Task: estimate the PBEsol result for NbTaW2Si2 (niobium tantalum tungsten silicide) [#42].
Answer: electronic DOS in a window of about ±0.2 eV centered on the Fermi energy 0.757 states/eV per atom, Hill-averaged shear modulus GH 120.2 GPa, Hill-averaged Young's modulus 311.1 GPa, Poisson's ratio (Voigt–Reuss–Hill average) 0.294, longitudinal sound speed in the polycrystalline material 5.669 km s⁻¹ and transverse elastic wave velocity in the polycrystal 3.060 km s⁻¹